First-principles data

ordered GaTe0.5S0.5 (C2/m, monoclinic) by rVV10 (remark: doubtful: the gap is so narrow that the bands may be inverted) => mean electron effective mass 0.09 electron masses
HgHI (P1, triclinic), sheet, 2-layer by HSE06+D3 => mean electron effective mass 0.30 electron masses